First-principles data

r2SCAN+rVV10 predicts that Ge3Sc2Se3Te3 in R3m, rhombohedral (at 1 GPa) has a volume of 25.6 Å³/atom. GGA-PBEsol gives GeSe2 in Fdd2, orthorhombic ((100)-plane biaxial strain: +1.2%) a volume of 29.2 Å³/atom.